Computed values

[GAM] NaAg3ZrSe2S2 (space group Cmm2): computed bandgap = 1.36 eV
[HSE06] LiCrBr4 (space group #10): computed bandgap = 2.34 eV
[HSE12s] Ag3Cu7 (space group P4/mmm), (110) surface, 8.0 Å film: computed bandgap = 0.00 eV
[HSE12] Zr3CoGe2(001) (space group #62), 15.6 Å thin film: computed bandgap = 0.00 eV
[N12-SX] K4CdBi2(11-20) (space group #166), 12.2 Å thin film: computed bandgap = 0.81 eV
[r²SCAN-L] In3GaAs2Sb2 (space group C2/m), (100) surface, 20.1 Å film: computed bandgap = 0.00 eV
[optB88-vdW] YInSeS2 (space group #8): computed bandgap = 0.40 eV
[r2SCAN] Au2Ag7(10-10) (space group #189), 20.6 Å thin film: computed bandgap = 0.00 eV
[rVV10] TiMo2S5Se (space group #8), two-dimensional (2D) nanosheet, 2-layer-thick film: computed bandgap = 0.00 eV
[PBEsol] NbRuAu(100) (space group #63), 9.2 Å thin film: computed bandgap = 0.00 eV
[HSEsol] YHBrI (space group R3m), sheet, 2 layers: computed bandgap = 4.10 eV
[PBEsol+DMFT] TiCoPt2Al2 (space group #6): computed bandgap = 0.00 eV
[GW (G0W0 from HSE06)] Li4Sr4As3P (space group #6): computed bandgap = 2.10 eV
[HSE06] Nb5TiC6 (space group C2/m), (010) surface, 4.7 Å film: computed bandgap = 0.00 eV
[PBE0] ThTlAuS3 (space group #63): computed bandgap = 2.94 eV
[HSE06] Ta2W4Mo (space group Cm): computed bandgap = 0.00 eV
[HSE06+D3(BJ)] NbSn3S8 (space group #12): computed bandgap = 0.00 eV
[HSE06] Cu4Hg2Si2S4TeSe3 (space group #1): computed bandgap = 1.08 eV
[HSE06] scheelite-type CsTcO4: computed bandgap = 5.31 eV
[MS-B86bl] PtPdSi4 (space group #166): computed bandgap = 0.00 eV
[LDA] NiHfAs2 (space group Pnma), (001) surface, 6.5 Å film: computed bandgap = 0.00 eV
[HSEsol] VMoC (space group #156): computed bandgap = 0.00 eV; vs observed: VMoC (hexagonal): band gap 0 eV (a metal, no gap)
[HSE06] SrGeF6 (space group #166): computed bandgap = 8.28 eV
[r2SCAN] AgCu7 (space group P4/mmm), (110) surface, 3.7 Å film: computed bandgap = 0.00 eV
[HSEsol] LaYAgZn(110) (space group #216), 12.9 Å thin film: computed bandgap = 0.00 eV
[optB88-vdW] Ti3TaW4(100) (space group #35), 4.7 Å thin film: computed bandgap = 0.00 eV
[HSE06] MgHfNiZn(110) (space group #216), 4.4 Å thin film: computed bandgap = 0.00 eV
[HISS] Au2GaSb (space group I-42d), (110) surface, 11.2 Å film: computed bandgap = 0.00 eV
[HISS] Sr3AgIn, (001)-oriented film, t_film ≈ 11 Å, surface ∥ parent {110}_tet, Tl replacing the outermost In: computed bandgap = 0.00 eV
[HSE06] AgZnVO4 (space group I-4), (100) surface, 12.6 Å film: computed bandgap = 3.80 eV
[PBEsol] Pd2NiTe6(10-10) (space group #162), 11.9 Å thin film: computed bandgap = 0.00 eV
[PBEsol] La4PtSeTe2 (space group #74): computed bandgap = 0.00 eV